First-principles data

When Ga7P4Sb3 (Cm) (+0.75% biaxial strain in the (001) plane) is calculated with DFT-PBE (remark: doubtful: the gap is so narrow that the bands may be crossed or inverted), the computed minimum direct energy gap is 0.087 eV.
We ran DFT (LDA) on CuTe$_{2}$Y (P3m1) (+1.2% equibiaxial strain in (10$\bar{1}$0)) and found that its strain energy per atom is 2.421 meV atom⁻¹ and its direction-averaged in-plane stress σ$_{ip}$ (positive for tension) is 1.211 GPa.